Relaxed structures from a DFT study of Hf on Al's site next to a vacancy of N in AlN (P63mc)

They can include metastable forms, forms that only their symmetry keeps from distorting, and reference structures, such as a clean host or a free molecule. Many lattices were held, and may come from another functional. Learned potentials proposed many of the starting structures, and made any amorphous part.

A supercell with the defect (79 Al, 1 Hf and 79 N atoms, charge -1, net moment 1 μB), relaxed in HSE06:
159
Lattice="-12.4285 0 0 6.2142 -5.3817 9.9579 -1.5536 13.4542 0" pbc="T T T"
Al -12.44 1.784 0.01
Al -9.327 1.786 0.003
Al -7.762 4.485 0.007
Al -1.562 4.477 0.013
Al -6.205 7.178 0.009
Al -3.102 7.177 0.004
Al -10.873 9.868 0.005
Al -7.761 9.874 0.011
Al -4.658 9.871 0.004
Al -1.552 9.867 0.003
Al -12.431 12.555 0.003
Al -3.112 12.555 0.003
N -10.88 -0.901 1.904
N -7.772 -0.92 1.884
N -4.656 -0.895 1.87
N -1.56 -0.897 1.903
N -9.348 1.788 1.896
N -6.276 1.825 1.883
N -3.096 1.797 1.856
N -0.014 1.785 1.908
N -10.878 4.48 1.893
N -7.775 4.499 1.9
N -4.644 4.499 1.884
N -1.563 4.481 1.91
N -9.32 7.182 1.892
N -6.206 7.182 1.909
N -3.103 7.186 1.903
N 0.001 7.172 1.886
N -10.879 9.864 1.903
N -7.762 9.877 1.909
N -4.66 9.876 1.906
N -1.556 9.87 1.904
Al -7.804 0.87 2.449
Al -10.894 0.894 2.496
Al -4.67 0.921 2.513
Al -1.578 0.901 2.497
Al -9.323 3.586 2.478
Al -6.205 3.627 2.455
Al -3.117 3.566 2.512
Al -0.004 3.586 2.484
Al -10.873 6.277 2.471
Al -7.77 6.291 2.485
Al -4.651 6.285 2.494
Al -1.551 6.277 2.484
Al -9.318 8.974 2.484
Al -6.212 8.979 2.497
Al -3.11 8.979 2.494
Al -0.003 8.963 2.481
Al -10.88 11.653 2.492
Al -7.751 11.683 2.512
Al -4.677 11.678 2.503
Al -1.564 11.664 2.495
N -7.877 0.812 4.342
N -6.19 3.719 4.348
N -9.346 -1.818 4.392
N -6.22 -1.822 4.407
N -3.136 -1.77 4.403
N -0.019 -1.786 4.396
N -1.596 0.904 4.397
N 1.518 0.896 4.394
N -9.313 3.582 4.385
N -3.081 3.608 4.406
N 0.006 3.588 4.388
N -7.772 6.297 4.387
N -4.642 6.308 4.392
N -1.547 6.288 4.388
N 1.554 6.275 4.38
N -9.328 8.965 4.388
N -6.213 8.97 4.396
N -3.113 8.987 4.393
N -0.01 8.966 4.385
Hf -6.028 1.68 4.797
Al -7.781 -0.947 4.982
Al -1.582 -0.884 4.99
Al 1.54 -0.898 4.977
Al -9.349 1.784 4.976
Al -3.208 1.757 5.024
Al -0.036 1.795 4.982
Al -7.769 4.505 4.974
Al -4.62 4.516 4.983
Al -1.541 4.489 4.983
Al 1.557 4.479 4.971
Al -9.326 7.176 4.972
Al -6.209 7.178 4.977
Al -3.096 7.192 4.978
Al 0.003 7.174 4.972
Al -7.768 9.856 4.986
Al -4.673 9.887 4.985
Al -1.559 9.874 4.977
Al 1.544 9.852 4.975
Al -4.68 -0.806 5.053
N -6.223 -3.611 6.885
N -3.1 -3.605 6.885
N 0 -3.588 6.878
N 3.105 -3.595 6.876
N -7.768 -0.91 6.884
N -1.554 -0.899 6.894
N 1.554 -0.899 6.877
N 0.012 1.793 6.883
N 3.109 1.788 6.875
N -7.764 4.489 6.876
N -4.65 4.489 6.887
N -1.535 4.496 6.884
N 1.561 4.479 6.874
N -9.323 7.166 6.872
N -6.212 7.172 6.88
N -3.099 7.173 6.879
N 0.007 7.176 6.873
N -4.655 -0.987 6.976
N -6.225 1.798 6.958
N -3.042 1.824 6.955
Al -4.637 0.876 7.369
Al -6.221 -1.822 7.495
Al -3.095 -1.819 7.499
Al 0.001 -1.792 7.467
Al 3.106 -1.798 7.463
Al -7.767 0.89 7.48
Al -1.534 0.9 7.493
Al 1.558 0.897 7.466
Al -6.209 3.59 7.478
Al -3.087 3.598 7.487
Al 0.005 3.586 7.471
Al 3.116 3.583 7.464
Al -7.767 6.279 7.467
Al -4.657 6.28 7.469
Al -1.544 6.281 7.465
Al 1.557 6.272 7.462
Al -6.216 8.967 7.471
Al -3.104 8.963 7.467
Al -0.002 8.969 7.463
Al 3.103 8.956 7.464
N -4.646 0.888 9.35
N -4.668 -4.488 9.371
N -1.559 -4.494 9.366
N 1.544 -4.481 9.358
N 4.657 -4.496 9.358
N -6.23 -1.808 9.394
N -3.089 -1.807 9.394
N 0.007 -1.789 9.366
N 3.105 -1.795 9.355
N -1.533 0.893 9.39
N 1.56 0.903 9.367
N 4.654 0.888 9.38
N -6.213 3.597 9.379
N -3.101 3.605 9.388
N 0.005 3.59 9.374
N 3.11 3.59 9.368
N -7.77 6.279 9.37
N -4.664 6.28 9.368
N -1.549 6.28 9.359
N 1.556 6.277 9.358
Al 3.105 -3.59 9.941
Al -4.659 -0.897 9.934
Al 1.564 -0.893 9.949
Al -6.197 1.782 9.926
Al -3.107 1.791 9.935
Al -3.104 7.164 9.95
Al 0.002 7.179 9.949
Al -0.01 -3.584 9.951
